Computed values

Formula & Symmetry & System & Theory & Remark & Result \\
\hline
CaLa & P4/mmm, tetragonal & 3:3 superlattice & PBE+D3 & - & density of states within about 0.4 eV of the Fermi level 1.409 states/eV per atom \\
PdPtGeSi & Pm & 1 + 1 superlattice & SCAN & - & density of states within about 0.4 eV of the Fermi level 0.258 states/eV per atom \\
MoN2V & P-3m1, trigonal & - & DFT (PBEsol) & - & density of states within about 0.4 eV of the Fermi level 0.471 states/eV per atom \\
Ge2PbSi & R3m, rhombohedral & - & PBE+D3(BJ) & - & density of states within about 0.4 eV of the Fermi level 0.161 states/eV per atom \\
HfZrW2N4 & P-6m2 & 1 + 1 superlattice & DFT (PBE) & - & density of states within about 0.4 eV of the Fermi level 0.185 states/eV per atom \\
AuMgNiZn & P4/mmm, tetragonal & 1:1 superlattice & DFT (PBE) & - & density of states within about 0.4 eV of the Fermi level 0.439 states/eV per atom \\
BaCaNb2O6 & Amm2, orthorhombic & - & DFT-LDA & doubtful & density of states within about 0.4 eV of the Fermi level 0.250 states/eV per atom \\
CdHfPdZn & Pmmm, orthorhombic & - & DFT (PBE) & doubtful: the average over energy may be far from the value at the Fermi level itself, and can even change the other way & density of states within about 0.4 eV of the Fermi level 0.584 states/eV per atom \\
AgAuCuIn & Pmm2 & 1 + 1 superlattice & DFT (PBE) & - & density of states within about 0.4 eV of the Fermi level 0.296 states/eV per atom \\
CoNiAg2Cu4 & P4/mmm & 1 + 1 superlattice & r2SCAN meta-GGA & not the ground state & density of states within about 0.4 eV of the Fermi level 0.393 states/eV per atom; spin polarisation near the Fermi level -20.42 %; largest spin moment on one atom 1.883 μB \\
ordered Mo0.5W0.5N & P3m1, trigonal & 2:2 superlattice & DFT (PBE) & - & density of states within about 0.4 eV of the Fermi level 0.367 states/eV per atom \\
Ti2TaNbMo4 & P21/m & 2 + 2 superlattice & DFT (PBE) & - & density of states within about 0.4 eV of the Fermi level 1.043 states/eV per atom \\
Cu3Ir & R-3m, rhombohedral & - & DFT (PBE) & - & density of states within about 0.4 eV of the Fermi level 0.602 states/eV per atom \\
FeNiSeTe & P-6m2, hexagonal & 4:4 superlattice & DFT (PBE) & - & density of states within about 0.4 eV of the Fermi level 0.945 states/eV per atom; spin polarisation near the Fermi level -30.59 %; largest spin moment on one atom 2.432 μB \\
C2SnTa & P6_3mc, hexagonal & - & DFT (PBE) & - & density of states within about 0.4 eV of the Fermi level 0.307 states/eV per atom \\
VTaC2 & R-3m & - & DFT (PBEsol) & - & density of states within about 0.4 eV of the Fermi level 0.428 states/eV per atom \\
Sc2TaNbRu2Fe2 & P4mm & 1 + 1 superlattice & r2SCAN meta-GGA & - & density of states within about 0.4 eV of the Fermi level 0.408 states/eV per atom; spin polarisation near the Fermi level 24.63 %; largest spin moment on one atom 1.021 μB \\
orthorhombic palladium monosilicide & - & - & DFT (PBE) & - & density of states within about 0.4 eV of the Fermi level 0.258 states/eV per atom \\
AlAsHfTe2Zr & Pmm2, orthorhombic & 1:1 superlattice & DFT (PBE) & - & density of states within about 0.4 eV of the Fermi level 0.218 states/eV per atom \\
Ru4Zn2SnGe & P4/mmm & 1 + 1 superlattice & BLYP & - & density of states within about 0.4 eV of the Fermi level 1.041 states/eV per atom \\
CuMn2NiSb2 & P-4m2, tetragonal & - & DFT (PBEsol) & - & density of states within about 0.4 eV of the Fermi level 0.391 states/eV per atom; spin polarisation near the Fermi level -4.93 %; largest spin moment on one atom 3.805 μB \\
CCrHfN & P3m1, trigonal & - & DFT (PBE) & not the ground state & density of states within about 0.4 eV of the Fermi level 0.568 states/eV per atom; spin polarisation near the Fermi level 52.18 %; largest spin moment on one atom 2.096 μB \\
FeNi2Pt & P2/m, monoclinic & - & RPBE & - & density of states within about 0.4 eV of the Fermi level 1.045 states/eV per atom; spin polarisation near the Fermi level -62.73 %; largest spin moment on one atom 2.989 μB \\
CrN2Ti & P4/mmm, tetragonal & 3:3 superlattice & DFT (PBEsol) & not the ground state & density of states within about 0.4 eV of the Fermi level 0.613 states/eV per atom; spin polarisation near the Fermi level 34.40 %; largest spin moment on one atom 1.935 μB \\